First-principles data

Co at the Σ3(111)[1-10] coherent twin boundary in fcc Cu, solute in place of Cu, solute density per area 3.01 nm⁻²; PBEsol + Landauer transport (remark: the same calculation in r2SCAN missed its lab check on pure metals' clean boundaries; the solute hardly binds there; the solute's site lies off the boundary plane; the functionals differ widely on the added resistance; what a magnetic solute adds depends strongly on the functional; may not be converged); specific resistance of one spin channel alone (spin up): 0.165 fΩ m²; specific resistance of one spin channel alone (spin down): 1.11 fΩ m²